| Compound | Space group | Functional | Heat of formation [eV per atom] | expt. |
|---|---|---|---|---|
| tetragonal Zn$_{2}$TiO$_{4}$ | P4$_{1}$22 | HSE06 | -2.25 | formation enthalpy = -1649.8 kJ/mol (tetragonal, 298 K) |